Calculated properties

Formula & Symmetry & System & Method & Computed band gap [eV] \\
\hline
Ge$_{3}$Si(110) surface & I$\bar{4}$2d & 7.9 Å film, hydrogen-capped & HSE06 & 1.80 \\
Pt4Ni5 & C2/m & (110) surface, 10.0 Å film & PBEsol & 0.00 \\
Al$_{3}$RuTi$_{2}$ & P6$_{3}$/mmc & - & r2SCAN & 0.00 \\
Cr$_{3}$N$_{2}$ & - & (0001)-oriented film, about 7 Å thick & HSE03 & 0.00 \\